Calculated properties

## niobium(IV) oxide (P42/mnm, No. 136)
r2SCAN meta-GGA results
formation energy: -2.75 eV/atom
lab value: NbO2 (I): formation enthalpy = -794.96 kJ/mol (single crystal, 298.15 K, oxygen bomb calorimetry)

## calcium hafnium oxide (R3c, No. 161)
PBE0 results
formation energy: -3.47 eV/atom
lab value: CaHfO3 (Pnma): formation enthalpy = -425.1 kcal/mol, or -3.687 eV/atom (298 K)

## LaAlSiH (P4/nmm, No. 129)
r2SCAN meta-GGA results
formation energy: -0.58 eV/atom

## Cs2ThCl6 (Cmcm, No. 63)
r2SCAN+rVV10 results
formation energy: -2.57 eV/atom
lab value: Cs2ThCl6 (P-3m1): formation enthalpy = -508.7 kcal/mol (298 K, solution calorimetry)

## Gd2WO6 (Ccce)
r2SCAN+rVV10 results
formation energy: -3.27 eV/atom
lab value: Gd2WO6 (C2/c): formation enthalpy = -2824 kJ/mol

## FeIr (P4/mmm)
DFT (PBE) results
formation energy: -0.10 eV/atom

## trifluorochlorosilane (R3m, No. 160)
r2SCAN meta-GGA results
formation energy: -2.88 eV/atom

## MgVMnH6 (P4/nmm, No. 129)
r2SCAN meta-GGA results
formation energy: -0.15 eV/atom

## Rh5Be4Ge (Cmmm, No. 65)
r2SCAN meta-GGA results
formation energy: -0.63 eV/atom

## Li2CaGe (Fm-3m, No. 225)
r2SCAN meta-GGA results
formation energy: -0.49 eV/atom

## CaBe2(BO3)2 (P-1, No. 2)
r2SCAN+rVV10 results
formation energy: -2.95 eV/atom

## CsKCoO3 (Aem2, No. 39)
r2SCAN+U results
formation energy: -1.38 eV/atom

## YbMn2Sb2 (P-3m1, No. 164)
r2SCAN meta-GGA results
formation energy: -0.63 eV/atom

## Sr4MnO5 (Pmn21, No. 31)
r2SCAN+U results
formation energy: -2.81 eV/atom

## La2PdSe4 (P21/c, No. 14)
r2SCAN+rVV10 results
formation energy: -1.78 eV/atom

## TaPt2 (I4/mmm, No. 139)
r2SCAN meta-GGA results
formation energy: -0.81 eV/atom